crystal  symmetry  system  theory  remark  A_iso(²⁹Si) [MHz]  anisotropic part b of the silicon-29 hyperfine interaction (where A∥ = a + 2b) [MHz]
diamond cubic elemental silicon  -  Feᵢ-Au_Si associate, charge +1, spin 1, about Cs symmetry, nucleus: Si with 4 Si at 2.35 to 2.36 Å, 4.94 Å from the atom with the most spin  hybrid DFT (HSE06)  may be spin-contaminated; the isotropic part lacks core polarization  10.5  1.93
3C-carborundum  F-43m, #216  Al_Si-Al_Si associate, 3C polytype, charge -1, spin 1/2, about C2v symmetry, nucleus: Si with 4 C at 1.85 to 1.89 Å, 3.57 Å from the atom with the most spin, mean of 4 alike  r2SCAN on HSE06 geometries  the isotropic part lacks core polarization  8.33  -0.23